Computed values

gaseous ZrCl3(OPh)⁺ (doublet, cation of: trichloro(phenoxo)zirconium) was studied in ωB97X-D3(BJ), where its zero-point energy equals 2.680 eV.
Within ωB97X-D3(BJ), gaseous CuCl(C2H4) (name: chloro(ethylene)copper) is found to have a zero-point energy of 1.497 eV, a lowest harmonic wavenumber of 80 cm-1 and a highest harmonic wavenumber of 3257 cm-1.
Within ωB97X-D3(BJ), gaseous Bi(vinyl)⁺ (doublet, cation of: vinylbismuth) is found to have a zero-point energy of 1.122 eV, a lowest harmonic wavenumber of 239 cm-1 and a highest harmonic wavenumber of 3237 cm-1.
Within ωB97X-D3(BJ), gaseous MoCl⁺ (quintet, cation of: molybdenum monochloride) is found to have a zero-point energy of 0.029 eV and a harmonic wavenumber of 466 cm-1.
Within ωB97X-D3(BJ), gaseous Zr(SH)4 (name: tetrakis(sulfanyl)zirconium) is found to have a zero-point energy of 0.964 eV.
gaseous B(CF3)Cl2⁺ (doublet, cation of: dichloro(trifluoromethyl)borane) was studied in ωB97X-D3(BJ), where its zero-point energy equals 0.561 eV, its lowest harmonic wavenumber equals 17 cm-1 and its highest harmonic wavenumber equals 1410 cm-1.
gaseous BH(OEt) (name: ethoxohydridoboron) was studied in ωB97X-D3(BJ), where its zero-point energy equals 2.223 eV.
Within ωB97X-D3(BJ), gaseous ReF3⁻ (quartet, anion of: rhenium trifluoride) is found to have a zero-point energy of 0.139 eV.
gaseous TaCl4(StBu)⁺ (doublet, cation of: (tert-butanethiolato)tetrachlorotantalum) was studied in ωB97X-D3(BJ), where its zero-point energy equals 3.530 eV.
gaseous GeMeI⁺ (doublet, cation of: iodo(methyl)germanium) was studied in ωB97X-D3(BJ), where its zero-point energy equals 0.995 eV, its lowest harmonic wavenumber equals 83 cm-1 and its highest harmonic wavenumber equals 3204 cm-1.
Within ωB97X-D3(BJ), gaseous Ir(EtCp)2⁺ (singlet, cation of: bis(ethylcyclopentadienyl)iridium) is found to have a zero-point energy of 7.804 eV.
gaseous GaHF2⁺ (doublet, rearranged, cation of: difluorohydridogallium) was studied in ωB97X-D3(BJ), where its zero-point energy equals 0.360 eV.
gaseous MoCl(PMe3)2⁻ (triplet, anion of: chlorobis(trimethylphosphine)molybdenum) was studied in ωB97X-D3(BJ), where its zero-point energy equals 6.251 eV.
Within ωB97X-D3(BJ), gaseous GaCl2(OH2) (name: aquadichlorogallium) is found to have a zero-point energy of 0.745 eV, a lowest harmonic wavenumber of 109 cm-1 and a highest harmonic wavenumber of 3857 cm-1.
Within ωB97X-D3(BJ), gaseous RuMeF2⁻ (triplet, anion of: difluoro(methyl)ruthenium) is found to have a zero-point energy of 1.042 eV, a lowest harmonic wavenumber of 142 cm-1 and a highest harmonic wavenumber of 3099 cm-1.
Within ωB97X-D3(BJ), gaseous GeCl3(NiPr2)⁺ (doublet, cation of: trichloro(diisopropylamino)germane) is found to have a zero-point energy of 5.471 eV.
gaseous SnH3(OMe)⁺ (doublet, cation of: trihydrido(methoxo)tin) was studied in ωB97X-D3(BJ), where its zero-point energy equals 1.618 eV.
Within ωB97X-D3(BJ), gaseous TaO(OMe)2⁺ (singlet, cation of: dimethoxooxotantalum) is found to have a zero-point energy of 2.395 eV.
gaseous ZrCl2(NMe2)⁻ (singlet, anion of: dichloro(dimethylamido)zirconium) was studied in ωB97X-D3(BJ), where its zero-point energy equals 2.262 eV.
gaseous TiClBr⁺ (doublet, cation of: bromochlorotitanium) was studied in ωB97X-D3(BJ), where its zero-point energy equals 0.063 eV.
Within ωB97X-D3(BJ), gaseous Me2C=CH2⁺ (doublet, cation of: isobutene) is found to have a zero-point energy of 2.873 eV.
gaseous HfH(NMe2)2⁻ (singlet, anion of: bis(dimethylamido)hydridohafnium) was studied in ωB97X-D3(BJ), where its zero-point energy equals 4.523 eV.
Within ωB97X-D3(BJ), gaseous GaClI2 (name: chlorodiiodogallium) is found to have a zero-point energy of 0.078 eV.
gaseous InH2(OSiMe3)⁻ (doublet, anion of: dihydrido(trimethylsiloxo)indium) was studied in ωB97X-D3(BJ), where its zero-point energy equals 3.415 eV.